{"formula": "YAlCO", "sg": "P63mc", "xc": "r²SCAN", "ΔHf [eV per atom]": -1.91}